{"compound": "Ba1 C1 O3", "space_group": "No. 160", "system": "hole transport", "method": "HSE06 + spin-orbit coupling", "absolute Seebeck coefficient S(T = 900 K) at doping level N = 1e+18 cm⁻³ [μV K⁻¹]": 789, "absolute Seebeck coefficient S(T = 900 K) at doping level N = 1e+19 cm⁻³ [μV K⁻¹]": 591, "absolute Seebeck coefficient S(T = 900 K) at doping level N = 1e+20 cm⁻³ [μV K⁻¹]": 393, "absolute Seebeck coefficient S(T = 900 K) at doping level N = 1e+21 cm⁻³ [μV K⁻¹]": 203}
{"compound": "Se4 Sn3 Sr1", "space_group": "No. 6", "system": "mobile electrons", "method": "HSE06 + spin-orbit coupling", "absolute Seebeck coefficient S(T = 900 K) at doping level N = 1e+18 cm⁻³ [μV K⁻¹]": -526, "absolute Seebeck coefficient S(T = 900 K) at doping level N = 1e+19 cm⁻³ [μV K⁻¹]": -410, "absolute Seebeck coefficient S(T = 900 K) at doping level N = 1e+20 cm⁻³ [μV K⁻¹]": -222, "absolute Seebeck coefficient S(T = 900 K) at doping level N = 1e+21 cm⁻³ [μV K⁻¹]": -91}
{"compound": "As1 O5 Sc1 Sr1", "space_group": "No. 15", "system": "hole transport", "method": "HSE06 + spin-orbit coupling", "absolute Seebeck coefficient S(T = 900 K) at doping level N = 1e+18 cm⁻³ [μV K⁻¹]": 794, "absolute Seebeck coefficient S(T = 900 K) at doping level N = 1e+19 cm⁻³ [μV K⁻¹]": 596, "absolute Seebeck coefficient S(T = 900 K) at doping level N = 1e+20 cm⁻³ [μV K⁻¹]": 397, "absolute Seebeck coefficient S(T = 900 K) at doping level N = 1e+21 cm⁻³ [μV K⁻¹]": 198}
{"compound": "chalcopyrite MgGeP2", "system": "mobile electrons", "method": "HSE06 + spin-orbit coupling", "absolute Seebeck coefficient S(T = 900 K) at doping level N = 1e+18 cm⁻³ [μV K⁻¹]": -648, "absolute Seebeck coefficient S(T = 900 K) at doping level N = 1e+19 cm⁻³ [μV K⁻¹]": -451, "absolute Seebeck coefficient S(T = 900 K) at doping level N = 1e+20 cm⁻³ [μV K⁻¹]": -265, "absolute Seebeck coefficient S(T = 900 K) at doping level N = 1e+21 cm⁻³ [μV K⁻¹]": -125}
{"compound": "ordered MgTe0.75Se0.25", "space_group": "No. 160", "system": "mobile electrons", "method": "HSE06 + spin-orbit coupling", "absolute Seebeck coefficient S(T = 900 K) at doping level N = 1e+18 cm⁻³ [μV K⁻¹]": -447, "absolute Seebeck coefficient S(T = 900 K) at doping level N = 1e+19 cm⁻³ [μV K⁻¹]": -255, "absolute Seebeck coefficient S(T = 900 K) at doping level N = 1e+20 cm⁻³ [μV K⁻¹]": -101}
{"compound": "As2 S1 Se2", "space_group": "No. 166", "system": "hole transport", "method": "r2SCAN + spin-orbit coupling", "remark": "The undoped crystal's own electrons and holes change the coefficient by 10 μV/K or more up to 10¹⁸ per cm³ at 600 K and up to 10¹⁹ at 900 K, and the second set's often at heavier doping and lower temperature too. Those values hang on the gap, and on giving electrons and holes the same relaxation time. r2SCAN usually makes a gap too narrow. HSE06 gives these bands a gap of 0.80 eV", "absolute Seebeck coefficient S(T = 900 K) at doping level N = 1e+18 cm⁻³ [μV K⁻¹]": 36, "absolute Seebeck coefficient S(T = 900 K) at doping level N = 1e+19 cm⁻³ [μV K⁻¹]": 423, "absolute Seebeck coefficient S(T = 900 K) at doping level N = 1e+20 cm⁻³ [μV K⁻¹]": 321, "absolute Seebeck coefficient S(T = 900 K) at doping level N = 1e+21 cm⁻³ [μV K⁻¹]": 142}
{"compound": "O2 Pb1", "space_group": "No. 62", "system": "hole transport", "method": "r2SCAN + spin-orbit coupling", "remark": "The undoped crystal's own electrons and holes change the coefficient by 10 μV/K or more up to 10²¹ per cm³ at 300 K, up to 10²¹ at 600 K and up to 10²¹ at 900 K, and the second set's often at heavier doping and lower temperature too. Those values, of which some even have their sign reversed, hang on the overlap, and on giving electrons and holes the same relaxation time. r2SCAN can close a real gap. HSE06 gives these bands a gap of 0.50 eV", "absolute Seebeck coefficient S(T = 900 K) at doping level N = 1e+18 cm⁻³ [μV K⁻¹]": -59, "absolute Seebeck coefficient S(T = 900 K) at doping level N = 1e+19 cm⁻³ [μV K⁻¹]": -58, "absolute Seebeck coefficient S(T = 900 K) at doping level N = 1e+20 cm⁻³ [μV K⁻¹]": -46, "absolute Seebeck coefficient S(T = 900 K) at doping level N = 1e+21 cm⁻³ [μV K⁻¹]": 100}
{"compound": "Cu1 La1 O8 W2", "space_group": "No. 2", "system": "hole transport", "method": "r2SCAN + spin-orbit coupling", "remark": "The undoped crystal's own electrons and holes change the coefficient by 10 μV/K or more up to 10¹⁸ per cm³ at 900 K, and the second set's often at heavier doping and lower temperature too. Those values hang on the gap, and on giving electrons and holes the same relaxation time. r2SCAN usually makes a gap too narrow. HSE06 gives these bands a gap of 2.63 eV", "absolute Seebeck coefficient S(T = 900 K) at doping level N = 1e+18 cm⁻³ [μV K⁻¹]": 758, "absolute Seebeck coefficient S(T = 900 K) at doping level N = 1e+19 cm⁻³ [μV K⁻¹]": 582, "absolute Seebeck coefficient S(T = 900 K) at doping level N = 1e+20 cm⁻³ [μV K⁻¹]": 384, "absolute Seebeck coefficient S(T = 900 K) at doping level N = 1e+21 cm⁻³ [μV K⁻¹]": 183}
{"compound": "Cu1 In1 S2 Se1 Zr1", "space_group": "No. 63", "system": "mobile electrons", "method": "r2SCAN + spin-orbit coupling", "remark": "The undoped crystal's own electrons and holes change the coefficient by 10 μV/K or more up to 10¹⁸ per cm³ at 600 K and up to 10¹⁹ at 900 K, and the second set's often at heavier doping and lower temperature too. Those values hang on the gap, and on giving electrons and holes the same relaxation time. r2SCAN usually makes a gap too narrow. HSE06 gives these bands a gap of 1.06 eV", "absolute Seebeck coefficient S(T = 900 K) at doping level N = 1e+18 cm⁻³ [μV K⁻¹]": -85, "absolute Seebeck coefficient S(T = 900 K) at doping level N = 1e+19 cm⁻³ [μV K⁻¹]": -341, "absolute Seebeck coefficient S(T = 900 K) at doping level N = 1e+20 cm⁻³ [μV K⁻¹]": -333, "absolute Seebeck coefficient S(T = 900 K) at doping level N = 1e+21 cm⁻³ [μV K⁻¹]": -145}
{"compound": "γ-BaAlF5", "space_group": "No. 4", "system": "hole transport", "method": "HSE06 + spin-orbit coupling", "remark": "The holes are so heavy that they may hop rather than move in bands, which the calculation assumes", "absolute Seebeck coefficient S(T = 900 K) at doping level N = 1e+18 cm⁻³ [μV K⁻¹]": 912, "absolute Seebeck coefficient S(T = 900 K) at doping level N = 1e+19 cm⁻³ [μV K⁻¹]": 713, "absolute Seebeck coefficient S(T = 900 K) at doping level N = 1e+20 cm⁻³ [μV K⁻¹]": 515, "absolute Seebeck coefficient S(T = 900 K) at doping level N = 1e+21 cm⁻³ [μV K⁻¹]": 319}
{"compound": "olivine-type CaYGaO4", "space_group": "No. 62", "system": "mobile electrons", "method": "r2SCAN + spin-orbit coupling", "absolute Seebeck coefficient S(T = 900 K) at doping level N = 1e+18 cm⁻³ [μV K⁻¹]": -537, "absolute Seebeck coefficient S(T = 900 K) at doping level N = 1e+19 cm⁻³ [μV K⁻¹]": -341, "absolute Seebeck coefficient S(T = 900 K) at doping level N = 1e+20 cm⁻³ [μV K⁻¹]": -159}
{"compound": "Mg1 N2 Zr1", "space_group": "No. 166", "system": "mobile electrons", "method": "r2SCAN + spin-orbit coupling", "absolute Seebeck coefficient S(T = 900 K) at doping level N = 1e+18 cm⁻³ [μV K⁻¹]": -639, "absolute Seebeck coefficient S(T = 900 K) at doping level N = 1e+19 cm⁻³ [μV K⁻¹]": -442, "absolute Seebeck coefficient S(T = 900 K) at doping level N = 1e+20 cm⁻³ [μV K⁻¹]": -249, "absolute Seebeck coefficient S(T = 900 K) at doping level N = 1e+21 cm⁻³ [μV K⁻¹]": -92}
{"compound": "Ag1 P2 Sc1 Se6", "space_group": "No. 163", "system": "hole transport", "method": "r2SCAN + spin-orbit coupling", "absolute Seebeck coefficient S(T = 900 K) at doping level N = 1e+18 cm⁻³ [μV K⁻¹]": 797, "absolute Seebeck coefficient S(T = 900 K) at doping level N = 1e+19 cm⁻³ [μV K⁻¹]": 600, "absolute Seebeck coefficient S(T = 900 K) at doping level N = 1e+20 cm⁻³ [μV K⁻¹]": 402, "absolute Seebeck coefficient S(T = 900 K) at doping level N = 1e+21 cm⁻³ [μV K⁻¹]": 207}
{"compound": "Cu1 Nd1 O8 W2", "space_group": "No. 2", "system": "mobile electrons", "method": "HSE06", "absolute Seebeck coefficient S(T = 900 K) at doping level N = 1e+18 cm⁻³ [μV K⁻¹]": -728, "absolute Seebeck coefficient S(T = 900 K) at doping level N = 1e+19 cm⁻³ [μV K⁻¹]": -530, "absolute Seebeck coefficient S(T = 900 K) at doping level N = 1e+20 cm⁻³ [μV K⁻¹]": -332, "absolute Seebeck coefficient S(T = 900 K) at doping level N = 1e+21 cm⁻³ [μV K⁻¹]": -145}
{"compound": "Ca(SCN)2·2H2O", "space_group": "No. 62", "system": "hole transport", "method": "HSE06 + spin-orbit coupling", "absolute Seebeck coefficient S(T = 900 K) at doping level N = 1e+18 cm⁻³ [μV K⁻¹]": 797, "absolute Seebeck coefficient S(T = 900 K) at doping level N = 1e+19 cm⁻³ [μV K⁻¹]": 599, "absolute Seebeck coefficient S(T = 900 K) at doping level N = 1e+20 cm⁻³ [μV K⁻¹]": 400, "absolute Seebeck coefficient S(T = 900 K) at doping level N = 1e+21 cm⁻³ [μV K⁻¹]": 201}
{"compound": "Ba2CaIn2As4", "space_group": "C2/m", "system": "electrons", "method": "HSE06 + spin-orbit coupling", "absolute Seebeck coefficient S(T = 900 K) at doping level N = 1e+18 cm⁻³ [μV K⁻¹]": -350, "absolute Seebeck coefficient S(T = 900 K) at doping level N = 1e+19 cm⁻³ [μV K⁻¹]": -369, "absolute Seebeck coefficient S(T = 900 K) at doping level N = 1e+20 cm⁻³ [μV K⁻¹]": -199, "absolute Seebeck coefficient S(T = 900 K) at doping level N = 1e+21 cm⁻³ [μV K⁻¹]": -56}
{"compound": "B1 K1 Li2 O3", "space_group": "No. 62", "system": "hole transport", "method": "HSE06 + spin-orbit coupling", "remark": "The holes are so heavy that they may hop rather than move in bands, which the calculation assumes", "absolute Seebeck coefficient S(T = 900 K) at doping level N = 1e+18 cm⁻³ [μV K⁻¹]": 835, "absolute Seebeck coefficient S(T = 900 K) at doping level N = 1e+19 cm⁻³ [μV K⁻¹]": 636, "absolute Seebeck coefficient S(T = 900 K) at doping level N = 1e+20 cm⁻³ [μV K⁻¹]": 438, "absolute Seebeck coefficient S(T = 900 K) at doping level N = 1e+21 cm⁻³ [μV K⁻¹]": 236}
{"compound": "AgAlSnSe4", "space_group": "I-4", "system": "holes", "method": "HSE06 + spin-orbit coupling", "absolute Seebeck coefficient S(T = 900 K) at doping level N = 1e+18 cm⁻³ [μV K⁻¹]": 746, "absolute Seebeck coefficient S(T = 900 K) at doping level N = 1e+19 cm⁻³ [μV K⁻¹]": 548, "absolute Seebeck coefficient S(T = 900 K) at doping level N = 1e+20 cm⁻³ [μV K⁻¹]": 356, "absolute Seebeck coefficient S(T = 900 K) at doping level N = 1e+21 cm⁻³ [μV K⁻¹]": 186}
{"compound": "Al2 Ca1 Se4", "space_group": "No. 66", "system": "mobile electrons", "method": "r2SCAN + spin-orbit coupling", "absolute Seebeck coefficient S(T = 900 K) at doping level N = 1e+18 cm⁻³ [μV K⁻¹]": -722, "absolute Seebeck coefficient S(T = 900 K) at doping level N = 1e+19 cm⁻³ [μV K⁻¹]": -524, "absolute Seebeck coefficient S(T = 900 K) at doping level N = 1e+20 cm⁻³ [μV K⁻¹]": -329, "absolute Seebeck coefficient S(T = 900 K) at doping level N = 1e+21 cm⁻³ [μV K⁻¹]": -149}
{"compound": "NH4LiPO3F", "space_group": "P21/c", "system": "electrons", "method": "HSE06 + spin-orbit coupling", "absolute Seebeck coefficient S(T = 900 K) at doping level N = 1e+18 cm⁻³ [μV K⁻¹]": -554, "absolute Seebeck coefficient S(T = 900 K) at doping level N = 1e+19 cm⁻³ [μV K⁻¹]": -357, "absolute Seebeck coefficient S(T = 900 K) at doping level N = 1e+20 cm⁻³ [μV K⁻¹]": -172}
{"compound": "Ag1 Al1 Mg2 Te4", "space_group": "No. 121", "system": "mobile electrons", "method": "HSE06 + spin-orbit coupling", "absolute Seebeck coefficient S(T = 900 K) at doping level N = 1e+18 cm⁻³ [μV K⁻¹]": -446, "absolute Seebeck coefficient S(T = 900 K) at doping level N = 1e+19 cm⁻³ [μV K⁻¹]": -261, "absolute Seebeck coefficient S(T = 900 K) at doping level N = 1e+20 cm⁻³ [μV K⁻¹]": -155}
{"compound": "In6TeO12", "space_group": "R-3", "system": "holes", "method": "HSE06 + spin-orbit coupling", "remark": "The holes are so heavy that they may hop rather than move in bands, which the calculation assumes", "absolute Seebeck coefficient S(T = 900 K) at doping level N = 1e+18 cm⁻³ [μV K⁻¹]": 928, "absolute Seebeck coefficient S(T = 900 K) at doping level N = 1e+19 cm⁻³ [μV K⁻¹]": 730, "absolute Seebeck coefficient S(T = 900 K) at doping level N = 1e+20 cm⁻³ [μV K⁻¹]": 532, "absolute Seebeck coefficient S(T = 900 K) at doping level N = 1e+21 cm⁻³ [μV K⁻¹]": 333}
{"compound": "Cd1 Cl4 Na2", "space_group": "No. 55", "system": "mobile electrons", "method": "r2SCAN + spin-orbit coupling", "absolute Seebeck coefficient S(T = 900 K) at doping level N = 1e+18 cm⁻³ [μV K⁻¹]": -532, "absolute Seebeck coefficient S(T = 900 K) at doping level N = 1e+19 cm⁻³ [μV K⁻¹]": -336, "absolute Seebeck coefficient S(T = 900 K) at doping level N = 1e+20 cm⁻³ [μV K⁻¹]": -155}
{"compound": "Bi1 F6 In1", "space_group": "No. 148", "system": "mobile electrons", "method": "HSE06 + spin-orbit coupling", "absolute Seebeck coefficient S(T = 900 K) at doping level N = 1e+18 cm⁻³ [μV K⁻¹]": -761, "absolute Seebeck coefficient S(T = 900 K) at doping level N = 1e+19 cm⁻³ [μV K⁻¹]": -562, "absolute Seebeck coefficient S(T = 900 K) at doping level N = 1e+20 cm⁻³ [μV K⁻¹]": -365, "absolute Seebeck coefficient S(T = 900 K) at doping level N = 1e+21 cm⁻³ [μV K⁻¹]": -171}
{"compound": "LiBF4", "space_group": "P3121", "system": "electrons", "method": "HSE06 + spin-orbit coupling", "absolute Seebeck coefficient S(T = 900 K) at doping level N = 1e+18 cm⁻³ [μV K⁻¹]": -592, "absolute Seebeck coefficient S(T = 900 K) at doping level N = 1e+19 cm⁻³ [μV K⁻¹]": -395, "absolute Seebeck coefficient S(T = 900 K) at doping level N = 1e+20 cm⁻³ [μV K⁻¹]": -205, "absolute Seebeck coefficient S(T = 900 K) at doping level N = 1e+21 cm⁻³ [μV K⁻¹]": -62}
{"compound": "Cs1 Cu2 Sc3 Te6", "space_group": "No. 12", "system": "mobile electrons", "method": "HSE06 + spin-orbit coupling", "absolute Seebeck coefficient S(T = 900 K) at doping level N = 1e+18 cm⁻³ [μV K⁻¹]": 24, "absolute Seebeck coefficient S(T = 900 K) at doping level N = 1e+19 cm⁻³ [μV K⁻¹]": -285, "absolute Seebeck coefficient S(T = 900 K) at doping level N = 1e+20 cm⁻³ [μV K⁻¹]": -284, "absolute Seebeck coefficient S(T = 900 K) at doping level N = 1e+21 cm⁻³ [μV K⁻¹]": -110}
{"compound": "type-II clathrate Ge", "space_group": "No. 227", "system": "mobile electrons", "method": "r2SCAN + spin-orbit coupling", "remark": "The undoped crystal's own electrons and holes change the coefficient by 10 μV/K or more up to 10¹⁸ per cm³ at 900 K, and the second set's often at heavier doping and lower temperature too. Those values hang on the gap, and on giving electrons and holes the same relaxation time. r2SCAN usually makes a gap too narrow. In the DFT code and without spin-orbit coupling, HSE06 gives these bands a gap of 1.43 eV", "absolute Seebeck coefficient S(T = 900 K) at doping level N = 1e+18 cm⁻³ [μV K⁻¹]": -534, "absolute Seebeck coefficient S(T = 900 K) at doping level N = 1e+19 cm⁻³ [μV K⁻¹]": -348, "absolute Seebeck coefficient S(T = 900 K) at doping level N = 1e+20 cm⁻³ [μV K⁻¹]": -164}
{"compound": "cubic GaSb", "system": "mobile electrons", "method": "HSE06 + spin-orbit coupling", "absolute Seebeck coefficient S(T = 900 K) at doping level N = 1e+18 cm⁻³ [μV K⁻¹]": -498, "absolute Seebeck coefficient S(T = 900 K) at doping level N = 1e+19 cm⁻³ [μV K⁻¹]": -359, "absolute Seebeck coefficient S(T = 900 K) at doping level N = 1e+20 cm⁻³ [μV K⁻¹]": -195}
{"compound": "Ba3 O6 Sb2", "space_group": "No. 2", "system": "mobile electrons", "method": "HSE06 + spin-orbit coupling", "absolute Seebeck coefficient S(T = 900 K) at doping level N = 1e+18 cm⁻³ [μV K⁻¹]": -739, "absolute Seebeck coefficient S(T = 900 K) at doping level N = 1e+19 cm⁻³ [μV K⁻¹]": -541, "absolute Seebeck coefficient S(T = 900 K) at doping level N = 1e+20 cm⁻³ [μV K⁻¹]": -343, "absolute Seebeck coefficient S(T = 900 K) at doping level N = 1e+21 cm⁻³ [μV K⁻¹]": -149}
{"compound": "Ge2 O6 Sn1", "space_group": "No. 15", "system": "hole transport", "method": "r2SCAN + spin-orbit coupling", "absolute Seebeck coefficient S(T = 900 K) at doping level N = 1e+18 cm⁻³ [μV K⁻¹]": 829, "absolute Seebeck coefficient S(T = 900 K) at doping level N = 1e+19 cm⁻³ [μV K⁻¹]": 631, "absolute Seebeck coefficient S(T = 900 K) at doping level N = 1e+20 cm⁻³ [μV K⁻¹]": 433, "absolute Seebeck coefficient S(T = 900 K) at doping level N = 1e+21 cm⁻³ [μV K⁻¹]": 240}
{"compound": "Sn4GeTe5", "space_group": "I4", "system": "holes", "method": "HSE06 + spin-orbit coupling", "absolute Seebeck coefficient S(T = 900 K) at doping level N = 1e+18 cm⁻³ [μV K⁻¹]": 105, "absolute Seebeck coefficient S(T = 900 K) at doping level N = 1e+19 cm⁻³ [μV K⁻¹]": 258, "absolute Seebeck coefficient S(T = 900 K) at doping level N = 1e+20 cm⁻³ [μV K⁻¹]": 224, "absolute Seebeck coefficient S(T = 900 K) at doping level N = 1e+21 cm⁻³ [μV K⁻¹]": 86}
{"compound": "CsNa3P4O12·4H2O", "space_group": "No. 44", "system": "mobile electrons", "method": "HSE06 + spin-orbit coupling", "absolute Seebeck coefficient S(T = 900 K) at doping level N = 1e+18 cm⁻³ [μV K⁻¹]": -556, "absolute Seebeck coefficient S(T = 900 K) at doping level N = 1e+19 cm⁻³ [μV K⁻¹]": -358, "absolute Seebeck coefficient S(T = 900 K) at doping level N = 1e+20 cm⁻³ [μV K⁻¹]": -173}